Computed values

Ge2Ga2Te5 in P-3m1 ((0001) biaxial strain, ε = +1.6%) was studied in DFT-LDA (remark: doubtful), where its average DOS within approximately ±0.2 eV of the Fermi level equals 0.402 states/eV per atom.
Within rVV10, Bi-IV is found to have an average DOS within approximately ±0.2 eV of the Fermi level of 0.557 states/eV per atom.
Within PBE+SOC, BaLu2Zr in P-6m2 is found to have an average DOS within approximately ±0.2 eV of the Fermi level of 1.176 states/eV per atom and a mean magnitude of the group velocity on the Fermi surface of 2.574 10⁵ m/s.
Ag2CoAl in P4/mmm was studied in rev-vdW-DF2 (remark: doubtful), where its average DOS within approximately ±0.2 eV of the Fermi level equals 0.601 states/eV per atom.